Calculated properties

Ru2YLaGe2Si4 (Amm2, No. 38) by r2SCAN meta-GGA -> avg. distance from Y to its 17 NNs 3.279 Å